Simulation summary

Task: estimate the r2SCAN+rVV10 result for a wurtzite-type AlN(0001) capacitor with Ti-terminated TiN(111) electrodes at zero bias (8 cation planes thick, rock-salt TiN strained to fit the film, abrupt single-domain model, with 2/3 N added for each outermost cation at its top interface, polarized away from the top interface, at the interface that the polarization points away from) (remark: not checked against measurements; an electrode reconstructed).
Answer: areal density of contacts from the film's N to the electrode's Ti 36.0 per nm², shortest length of contacts from the film's N to the electrode's Ti 1.84 Å, mean length of contacts from the film's N to the electrode's Ti 1.99 Å, areal density of contacts from the film's Al to the electrode's Ti 12.0 per nm², shortest length of contacts from the film's Al to the electrode's Ti 2.61 Å and mean length of contacts from the film's Al to the electrode's Ti 2.71 Å